DFT results

1. TlMo3Se3 (space group P63/m), (10-10) surface: r²SCAN surface energy 0.1 J/m²
2. O5Sc6 (space group C2/m), (1 3 1) slab: r2SCAN+rVV10 surface energy 1.3 J/m²